DFT results

| crystal | case | theory | remark | avg. reaction energy, zero to current coverage [eV] |
|---|---|---|---|---|
| initially bare bixbyite In2O3(111), after replacing 0.6 O per nm² by 2 F each | reaction O(surface) + F2(g) → 2 F(surface) + 1/2 O2(g), 1.78 nm² cell | RPBE//r2SCAN+rVV10 | not checked against measurements | -4.78 |